Calculated properties

Crystal & Space group & Case & Theory & Surface energy [J/m2] \\
\hline
Na3InF6 & P21/c & (11-1) surface & r2SCAN meta-GGA & 0.50 \\